β-Si$_{3}$N$_{4}$(0001) surface terminated with 6.0 NH$_{2}$ and 6.0 NH per nm², loss peak (mostly the wag of NH2 bonded to two Si) in the infrared difference spectrum (after less before, reacting groups only, field normal to the surface, 20 cm-1 line width) of the step N-MoCl4* + NH3 → N-MoCl3(NH2)* + HCl (earlier: MoCl5 binds at N-H and loses Cl as HCl; one surface proton had also moved), 1.5 nm² cell; r²SCAN+rVV10 (remark: such values missed their lab check in r2SCAN+rVV10; the product may have lower forms); harmonic vibrational wavenumber ν̃ 1242 1/cm
amorphous SiO2 with 4.1 OH per nm², band of the skeletal bend at C bonded to two C and Si (mixed with the C-C stretch of CH bonded to two C; Si-C stretch of C bonded to two C and Si; one mode per cell) at the reacting site after the step O-H* + SiPh(OMe)3 → O-SiPh(OMe)2* + MeOH, 1.5 nm² cell; rev-vdW-DF2 (remark: such values missed their lab check in r2SCAN+rVV10; one small patch, and a learned potential made the glass; the product may have lower forms); harmonic vibrational wavenumber ν̃ 1117 1/cm
bare (111)-oriented Cu, band of the C-C stretch of CH bonded to two C (mixed with the bend of CH bonded to two C; the 3rd highest in wavenumber of 3 such; one mode per cell) at the reacting site after the step aniline → NHPh* + H* (aniline dissociates at a bond to H), 0.9 nm² cell; r²SCAN+rVV10 (remark: such values missed their lab check in r2SCAN+rVV10; the product may have lower forms); harmonic vibrational wavenumber ν̃ 1034 1/cm
Si(100)-(2×1), with one H on each dimer atom, band of the umbrella of CH3 bonded to C (one mode per cell) at the reacting site after the step Si-H* + Si(nPr)Cl3 → Si-Si(nPr)Cl2* + HCl, 1.2 nm² cell; DFT-PBEsol (remark: the product may have lower forms); harmonic vibrational wavenumber ν̃ 1335 1/cm
4H-SiC [P63mc], C on Si's site next to interstitial C, 4H polytype, charge -1, Cs symmetry, local vibrational mode: the highest of 2, shared by the defect's C and C; RPBE at r²SCAN's lattice; ω$_{harm}$ 1316 1/cm
OH-covered monoclinic HfO$_{2}$($\bar{1}$11) (2.3 terminal OH nm⁻², 2.3 bridging OH nm⁻²), band of the O-H stretch of hydrogen-bonded OH bonded to two Hf (the higher in wavenumber of 2 such; one mode per cell) at the reacting site after the step O-H* + Hf(OMe)4 → O-Hf(OMe)3* + MeOH, 1.3 nm² cell; rev-vdW-DF2 (remark: such values missed their lab check in r2SCAN+rVV10; the product may have lower forms); harmonic vibrational wavenumber ν̃ 3319 1/cm
corundum (alumina), H interstitial defect (H$_{\mathrm{i}}$), charge -1, S6 symmetry, local vibrational mode: the highest of 2, an asymmetric Al-H-Al stretch; PBEsol at r²SCAN's lattice (remark: rough, as the stretch pulls hard on its neighbours); ω$_{harm}$ 2121 1/cm
2H-molybdenum disulfide [P6$_{3}$/mmc], N on the S site neighboring a H interstitial defect (N$_{\mathrm{S}}$–H$_{\mathrm{i}}$), 2H polytype, at the measured lattice, charge 0, C3v symmetry, local vibrational mode: the 3rd highest of 5; DFT-PBEsol; ω$_{harm}$ 598 1/cm
gaseous GaFCl2, name: dichlorofluorogallium; ωB97X-D3(BJ); harmonic vibrational wavenumber (mode 1 of 6, in increasing order) 123 1/cm; harmonic vibrational wavenumber (mode 2 of 6, in increasing order) 163 1/cm; harmonic vibrational wavenumber (mode 3 of 6, in increasing order) 168 1/cm; harmonic vibrational wavenumber (mode 4 of 6, in increasing order) 420 1/cm; harmonic vibrational wavenumber (mode 5 of 6, in increasing order) 493 1/cm; harmonic vibrational wavenumber (mode 6 of 6, in increasing order) 716 1/cm
m-zirconia, Al on the Zr site neighboring a H interstitial defect (Al$_{\mathrm{Zr}}$–H$_{\mathrm{i}}$), charge -2, C1 symmetry, local vibrational mode: the highest of 3; DFT-r2SCAN; ω$_{harm}$ 1486 1/cm; ω$_{harm}$ (72-site cell, 1 k-point) 1465 1/cm; harmonic vibrational frequency of the deuterated defect (H → D) 1066 1/cm
ordered Hf$_{0.5}$Zr$_{0.5}$O$_{2}$ [Pc], Y on the Hf site neighboring a H interstitial defect (Y$_{\mathrm{Hf}}$–H$_{\mathrm{i}}$), polar orthorhombic phase, Hf and Zr in alternate (001) planes, charge -2, C1 symmetry, local vibrational mode: the 2nd highest of 3; PBEsol at r²SCAN's lattice; ω$_{harm}$ 1166 1/cm
Ge(100)-(2×1), with one OH and one H on each dimer, and every OH on the same side of the row, gain peak (mostly the rock of CH3 bonded to N; the higher in wavenumber of 2 such) in the infrared difference spectrum (after less before, reacting groups only, field normal to the surface, 20 cm-1 line width) of the step O-H* + Hf(NMe2)4 → O-Hf(NMe2)3* + HNMe2, 1.3 nm² cell; r²SCAN+rVV10 (remark: the product may have lower forms); harmonic vibrational wavenumber ν̃ 1282 1/cm
hafnium silicate (HfSiO$_{4}$) [I4$_{1}$/amd], B on the Si site neighboring a H interstitial defect (B$_{\mathrm{Si}}$–H$_{\mathrm{i}}$), charge 0, C1 symmetry, local vibrational mode: the 3rd highest of 4; PBEsol at r²SCAN's lattice (remark: its lab check passed, but had no case like this; may lie within the host's longitudinal optical band); ω$_{harm}$ 1101 1/cm
indium phosphide (InP), B on the In site (BIn), charge 0, Td symmetry, local vibrational mode: the 2nd highest of 2, 3-fold degenerate, in a phonon gap; HSE06 at r²SCAN's lattice (remark: its lab check passed, but had no case like this); ω$_{harm}$ (64-site cell, 1 k-point) 232 1/cm
hydroxyl-terminated wurtzite-type ZnO(10$\bar{1}$0) with 3.0 terminal and 3.0 bridged OH per nm² plus 3.0 coadsorbed H$_{2}$O per nm², band of the torsion of OH2 bonded to Zn (mixed with the bend of OH bonded to Zn; 4 modes per cell), 1.3 nm² cell; rev-vdW-DF2 (remark: such values missed their lab check in r2SCAN+rVV10); intensity-weighted harmonic frequency ΣI_iω_i/ΣI_i 794 1/cm
gaseous HOI, name: hypoiodous acid; ωB97X-D3(BJ); harmonic vibrational wavenumber (mode 1 of 3, in increasing order) 632 1/cm; harmonic vibrational wavenumber (mode 2 of 3, in increasing order) 1107 1/cm; harmonic vibrational wavenumber (mode 3 of 3, in increasing order) 3852 1/cm